Q: What does r2SCAN meta-GGA give for monoclinic TaAg₃Ca₂O₆ in C2/m, #12?
A: The centre of the most intense infrared absorption band is 530 1/cm, the intensity of the strongest infrared line is 3570 km/mol, the total IR intensity is 9076 km/mol and the max. polar LO freq. is 693 1/cm.

Q: What does r2SCAN+rVV10 and r2SCAN give for trigonal Ca₂BaAs₂ in P3̄m1, #164?
A: The centre of the most intense infrared absorption band is 199 1/cm, the intensity of the strongest infrared line is 731 km/mol, the total IR intensity is 1343 km/mol and the max. polar LO freq. is 242 1/cm.